Computed values

At the r2SCAN+rVV10 level, orthorhombic Tl₂SrCuBr₅ (Cmc2₁) shows an average Bader volume of Tl of 30.4 Å³, an average Bader volume of Sr of 19.1 Å³, an average Bader volume of Cu of 15.8 Å³ and an average Bader volume of Br of 36.4 Å³.